Computed values

LiMgIr$_{8}$Zn$_{2}$Ga$_{4}$ (I4/mmm, no. 139) was studied in MACE-MPA-0 (machine-learned potential), where its elastic stiffness constant C$_{44}$ equals 101.8 GPa, its Hill-averaged Poisson ratio equals 0.309, its polycrystalline longitudinal sound velocity equals 4.729 km s⁻¹, its transverse acoustic velocity v$_{T}$ in polycrystalline form equals 2.488 km s⁻¹ and its Debye temperature Θ$_{D}$ from the average sound velocity equals 344.3 K.
Cs$_{2}$LiRuC$_{6}$N$_{6}$ (Fm-3m, no. 225) was studied in MS1, where its net magnetic moment μ equals 0.06 μB/atom.